Computed values

DFT (PBEsol) predicts that AlIn<sub>2</sub>Sb<sub>3</sub> in Imm2 has a min. optical phonon freq. at Γ (imag. as negative) of 41.69 cm⁻¹.

DFT (PBEsol) gives PS<sub>6</sub>SbSn in R3 a mean atomic volume of 20.7 Å³ per atom.

PBEsol+D3 predicts that GeO<sub>2</sub>S<sub>2</sub>Sr<sub>2</sub> in C2/m (remark: doubtful) has a hole effective mass (harmonic mean over directions) of 1.122 m₀.

r2SCAN+D3(BJ) gives Al<sub>2</sub>HfMgO<sub>6</sub> in P-3m1 a calculated band gap of 2.13 eV.

r2SCAN meta-GGA gives brownmillerite-type In<sub>2</sub>O<sub>5</sub>Sr<sub>2</sub> (+1.6% biaxial strain in the (100) plane) (remark: doubtful) a hole effective mass (harmonic mean over directions) of 0.783 m₀.

PET-OMat-S (machine-learned potential) predicts that Fe<sub>3</sub>HoZn<sub>2</sub> in P6/mmm (remark: without LO-TO splitting) has a highest Γ-point phonon frequency of 291 cm⁻¹.

SevenNet-l3i5 (machine-learned potential) predicts that AlCu<sub>2</sub> in I4/mmm (on the lattice of Ni2Al) has an arithmetic mean of the Voigt and Reuss shear moduli of 39.28 GPa, a polycrystalline Young's modulus (Hill) of 109.2 GPa, a C<sub>11</sub> of 198.8 GPa, a C<sub>12</sub> of 170.5 GPa, a C<sub>13</sub> of 158.9 GPa and a C<sub>33</sub> of 161.4 GPa.

PBEsol+D3 predicts that HgMg<sub>6</sub>S<sub>2</sub>Te<sub>8</sub>Zn<sub>3</sub> in Cm (+1% biaxial strain in the (100) plane) has a calculated E<sub>g</sub>^dir of 0.779 eV.

HSE06 hybrid DFT predicts that CsGeI<sub>6</sub>Sb in P312 has a cell length a of 7.748 angstrom, a cell parameter along the c axis of 8.823 angstrom, a ρ of 3.942 g cm⁻³ and a nearest-neighbor distance averaged over all atoms of 3.112 angstrom.

rev-vdW-DF2 gives InTe<sub>6</sub>Y<sub>3</sub> in R3m a mean atomic volume of 33.5 Å³ per atom.

PET-OMat-S (machine-learned potential) predicts that MgO<sub>5</sub>V<sub>2</sub> in Cmcm (+3.38% shear strain between [001] and [100]) has a total energy per atom referenced to zero strain of 3.885 meV/atom and a shear stress τ of 2.745 GPa.

DFT (PBEsol) gives As<sub>2</sub>LiPdSr<sub>2</sub> in P-6m2 (-1% uniaxial strain along [010]) a mean atomic volume of 22.9 Å³ per atom.